{"formula": "ZrV4W", "sg": "F-43m", "case": "at 3 GPa", "xc": "HSE06", "D(E) averaged from about 0.2 eV below to about 0.2 eV above E_F [states/eV per atom]": 1.056}
{"formula": "TaReS2Se2", "sg": "P3m1", "xc": "r2SCAN+D3(BJ)", "D(E) averaged from about 0.2 eV below to about 0.2 eV above E_F [states/eV per atom]": 0.671}
{"formula": "NbCd3", "sg": "Pm-3m", "xc": "r2SCAN", "D(E) averaged from about 0.2 eV below to about 0.2 eV above E_F [states/eV per atom]": 0.415, "mean Fermi velocity ⟨v_F⟩ [10⁵ m/s]": 4.901, "intraband plasma frequency ω_p (isotropic average) [eV]": 3.907, "orientation-averaged ρλ product [10⁻¹⁶ Ω m²]": 18.12}
{"formula": "Ti2Al", "sg": "P-62m", "xc": "r2SCAN", "D(E) averaged from about 0.2 eV below to about 0.2 eV above E_F [states/eV per atom]": 0.583}
{"formula": "Ca2RuRhGe2", "sg": "P-4m2", "case": "on the lattice of Sr2RuRhGe2", "xc": "PBEsol", "D(E) averaged from about 0.2 eV below to about 0.2 eV above E_F [states/eV per atom]": 0.611, "intraband plasma frequency ω_p (isotropic average) [eV]": 2.884, "intraband plasma energy for polarisation parallel to the basal plane [eV]": 2.869, "Drude ħω_p (c-axis component) [eV]": 2.914, "orientation-averaged ρλ product [10⁻¹⁶ Ω m²]": 20.19, "resistivity–mean free path product in the basal plane [10⁻¹⁶ Ω m²]": 20.76}
{"formula": "SrPdGe3", "sg": "I4mm", "xc": "r2SCAN", "D(E) averaged from about 0.2 eV below to about 0.2 eV above E_F [states/eV per atom]": 0.364, "intraband plasma frequency ω_p (isotropic average) [eV]": 5.246, "intraband plasma energy for polarisation parallel to the basal plane [eV]": 5.721, "Drude ħω_p (c-axis component) [eV]": 4.136, "orientation-averaged ρλ product [10⁻¹⁶ Ω m²]": 15.47, "resistivity–mean free path product in the basal plane [10⁻¹⁶ Ω m²]": 13.65}
{"formula": "PbCdSn2Sb4", "sg": "I-4", "xc": "HSE06", "D(E) averaged from about 0.2 eV below to about 0.2 eV above E_F [states/eV per atom]": 0.175}
{"formula": "Ti2IrB2", "sg": "P4/mbm", "xc": "rMS-RPBEl", "D(E) averaged from about 0.2 eV below to about 0.2 eV above E_F [states/eV per atom]": 0.435}
{"formula": "Ti2TaZrN4", "sg": "I4/mmm", "case": "on the lattice of Ti2TaNbN4", "xc": "HISS+SOC", "D(E) averaged from about 0.2 eV below to about 0.2 eV above E_F [states/eV per atom]": 0.323}
{"formula": "Ag4CuGaAs", "sg": "P4/mmm", "xc": "PBEsol", "D(E) averaged from about 0.2 eV below to about 0.2 eV above E_F [states/eV per atom]": 0.334, "arithmetic mean of the Voigt and Reuss shear moduli [GPa]": 21.38, "Young's modulus (Voigt–Reuss–Hill average) [GPa]": 59.97, "C11 [GPa]": 130.2, "C12 [GPa]": 75.83, "C13 [GPa]": 100.2}
{"formula": "Ti2V2N3", "sg": "C2/m", "xc": "HSE06", "D(E) averaged from about 0.2 eV below to about 0.2 eV above E_F [states/eV per atom]": 0.402}
{"formula": "TaNiB", "sg": "Cmcm", "xc": "BEEF-vdW", "D(E) averaged from about 0.2 eV below to about 0.2 eV above E_F [states/eV per atom]": 0.345}